MoN2Ti in #187 / GGA-PBE (remark: without LO-TO splitting) / highest optical phonon frequency at Γ: 581 cm⁻¹